Calculated properties

CoRuWTe6 (Pnma) by r²SCAN+rVV10 -> formation energy per atom -0.11 eV per atom
Gd2MgO4 (Cmce) by r2SCAN -> magnetization M 0.00 Bohr magnetons per atom
Ti2SeS2 (C2/m) by r²SCAN+rVV10 -> site magnetic moment (max.) 0.47 μ_B, μ_0M_s 0.00 T, magnitude of the spin polarisation of the Fermi-level density of states 0.00 %, FM stabilisation energy against the most favourable competing order -8 meV per magnetic atom
Ag5SbPON (P-1) by r²SCAN+rVV10 -> cell volume per atom 17.1 Å³ per atom
NbFeCoGa (F-43m), (111) face by r2SCAN -> γ_surf 2.42 J/m2
ZnGa2SiN4 (Pmn21), compare: mixture by BEEF-vdW -> formation energy calculated with the BEEF-vdW functional -0.560 eV per atom, σ(ΔEf) over the BEEF-vdW ensemble 0.133 eV per atom, uncertainty in the energy above the competing-phase mixture 1 meV/atom, fraction of the ensemble in which it is lower in energy than the mixture of competing phases 2 %
Fe4N (P312) by PBEsol -> D_calc 8.00 g/cm^3, signed distance to the hull of all other phases (positive above) 40 meV/atom, DOS at the Fermi level 0.97 per eV per atom; vs experiment: Fe4N (E2_1 cubic, Pm-3m): density = 7212 kg/m³, or 7.212 g/cm³
Ca3Ru (R-3m) by r2SCAN -> formation energy per atom 0.06 eV per atom